Simulation summary

Cu6B12O25 in C2 by r2SCAN+U → bulk modulus B_0 191 GPa
FeCo₂Pd₂ in I4/mmm, #139 by r2SCAN meta-GGA → bulk modulus B_0 191 GPa
Mo₃C₂ in Fddd, #70 by r2SCAN meta-GGA → bulk modulus B_0 272 GPa
PdPt₉ in P4/m, #83 by r2SCAN meta-GGA → bulk modulus B_0 255 GPa